At the r2SCAN meta-GGA level, substitutional K in diamond (C) (charge state +1, 2 unpaired electrons) shows a K–C distance to the 2 nearest C neighbors of 1.84 Å, a longitudinal force constant ΦL(K–C) for the 2 C atoms nearest to K of 18.7 eV/Å², a K–C distance (3rd to 4th nearest C atoms) of 2.13 Å and a K–C stretching force constant for the 3rd to 4th nearest C atoms of 12.0 eV/Å².